Simulation summary

BaAgBi (P63/mmc), neutral Ag vacancy, 24-atom cell / r2SCAN / average outward displacement of the defect's nearest neighbors: -0.054 Å / maximum host-atom displacement Δr_max: 0.054 Å